BeAs2 (C2/c, no. 15), Pb substituting for As (site 2 of 5), 1/16 substitution / r2SCAN meta-GGA / ΔE_sub 1.5 eV